DFT results

* amorphous Al₂O₃ MIM capacitor with Ru(0001) electrodes, Ru atom (bonded to 9 Ru at 2.54 to 2.78 Å and 2 Al at 2.61 to 3.08 Å; in the electrode's outer plane) in a stack: PBEsol ΔSCF on r2SCAN geometries (remark: atoms' shifts narrowly missed their lab check; one small model of the interface; the stack has a lower, rebuilt form) offset of the solid's Fermi-referenced Ru 3d binding energy from the vacuum-referenced Ru 3d ionization energy of gaseous RuO₄ -14.98 eV, Ru 3d binding energy shift relative to the average peak position in the electrode interior -0.41 eV, ruthenium 3d binding energy shift excluding final-state screening, measured from the average line inside the electrode -0.33 eV, final-state contribution to the Ru 3d core-level shift relative to the mean line inside the electrode -0.08 eV
* ordinary Si-Si bond with one extra F, near the interface of Si₄O₅N₂ with Si(001), 0.1 Å into the amorphous Si4O5N2 from interface 2: r²SCAN (remark: one site in one model; a lower state of another sort isn't counted; its depth differs with its charge; not checked against measurements) passivation reaction energy referenced to molecular F₂ (EF at Si mid-gap, negative = exothermic) -3.11 eV, HF passivation energy E_pass with 1/2 H₂ evolved (EF = Ev + Eg/2 of Si, exothermic if negative) -0.30 eV
* O-vacancy defect in an a-In-W-O film composition of In:W = 5:1 (atomic), Fermi level at the conduction band minimum, against ½O2: r²SCAN (remark: a learned potential made the glass; not checked against measurements; single trapped electrons weren't searched, and may be lower in hybrids; at some sites another trap is over 1 eV lower) site-to-site variation (standard deviation) of ΔHf for the defect with charge 0 0.80 eV
* TiSi2 in Fddd, randomly placed Ru atoms on Ti sites, 11.9 per 100 lattice sites, or 36% of the Ti sites: GGA-PBEsol minimum Ru–Ru nearest-neighbor distance 3.03 angstrom, shortest Ru–Ti distance 3.04 angstrom, shortest Ru–Si distance 2.42 angstrom, minimum Ti–Ti nearest-neighbor distance 3.07 angstrom, shortest Ti–Si distance 2.49 angstrom, minimum Si–Si nearest-neighbor distance 2.44 angstrom
* Co in place of one N atom 2.1 Å below the TiN(100) surface: r2SCAN+rVV10 on rescaled rev-vdW-DF2 geometries (remark: the same calculation in rev-vdW-DF2 missed its lab check on pure metals; a lower state may have been missed; a lower magnetic state may have been missed) substitution energy (Co taken from ferromagnetic solid Co, N returned to gaseous NH3 minus 3/2 H2) 5.17 eV
* amorphous GeS2, one triplet O2 molecule, at one cell's lowest site, centred 3.28 Å from the nearest atom of the undisturbed glass, closest contact O to Ge 3.02 Å, at rest: r2SCAN+rVV10 (remark: a learned potential made the glass; the search can miss sites where the gas takes an electron or reacts) highest harmonic frequency of the guest (host atoms fixed) 1600 1/cm, rigid-host harmonic frequency ω of guest mode 2 (in descending order of frequency) 100 1/cm, ω_harm of the guest (3rd highest mode, fixed host) 100 1/cm, 4th highest harmonic normal-mode frequency of the gas species with the glass network fixed 90 1/cm, 5th highest harmonic normal-mode frequency of the gas species with the glass network fixed 60 1/cm, 6th highest harmonic normal-mode frequency of the gas species with the glass network fixed 60 1/cm
* amorphous SiO2 of ordinary density, built by bond switching, one HF molecule: transition-state theory on PBE0-D3(BJ) on r2SCAN+rVV10 geometries (remark: not checked against measurements; the glass is a bond-switching model; may hold only below about 10^3 Pa; uncertain by an order of magnitude or more; a real film may be far more permeable) log10 of the permeability coefficient in mol/(m·s·Pa) at infinite dilution and 25 °C, median over 5 simulation cells -17.2
* ZB GaN containing 8.33% beryllium and 8.33% germanium (cation basis), stress-free, one quasi-random Ga40Be4Ge4N48 cell: HSE06 on r2SCAN+rVV10 geometries (remark: not checked against measurements) total energy relative to the wurtzite structure -1.5 meV per formula unit